Formula & Symmetry & Case & Functional & Lowest optical phonon at the zone centre (negative if imaginary) [cm⁻¹] \\
\hline
KNaAl2Ge2 & P4mm & at 2 GPa & PET-OMAD-S (machine-learned potential) & 91.82 \\
TaPt$_2$Al$_3$ & P4/mmm & - & PET-OMat-S (machine-learned potential) & 50.90 \\